Simulation summary

## MnZnF4 (P21/c), (010) surface, 4.8 Å film
DFT-PBEsol results
remark: not the ground state
net magnetization: 0.8 μB per atom

## Cs$_2$NaMnH$_6$ (P-3m1, no. 164)
r²SCAN+rVV10 results
net magnetization: 0.2 μB per atom

## CoNiCu$_2$ (P-6m2, no. 187), (11-20) slab, 4.9 Å thin film
HISS results
remark: doubtful: the cells may be in different spin or electronic states, so their differences needn't come from the stated change
net magnetization: 0.7 μB per atom

## CaCo$_4$As$_2$ (P4$_2$/mnm, no. 136), (1 0 0) slab, 14.4 Å thin film
DFT-PBEsol results
net magnetization: 0.3 μB per atom

## L10 NiFe (P4/mmm, no. 123), (1 1 0) slab, 5.2 Å thin film
r²SCAN+rVV10 results
net magnetization: 1.8 μB per atom

## Co$_2$NiPt$_2$ (Amm2, no. 38)
DFT-r2SCAN results
net magnetization: 1.1 μB per atom

## VSn2TaSe8 (P2/m)
DFT-r2SCAN results
net magnetization: 0.1 μB per atom

## Co$_7$Pt$_3$ (C2/m, no. 12)
DFT-r2SCAN results
net magnetization: 1.5 μB per atom

## Mn$_2$ZnC (R3m, no. 160), (11-20) slab, 8.4 Å thin film
DFT (LDA) results
net magnetization: 0.9 μB per atom

## CaV$_3$O$_8$ (C2/m, no. 12)
DFT-r2SCAN results
net magnetization: 0.1 μB per atom

## NpAs$_2$ (P4/nmm, no. 129), (1 0 0) slab, 3.9 Å thin film
DFT-PBEsol results
net magnetization: 1.0 μB per atom

## VPt$_7$ (I4/mmm, no. 139)
PBEsol+SOC results
net magnetization: 0.1 μB per atom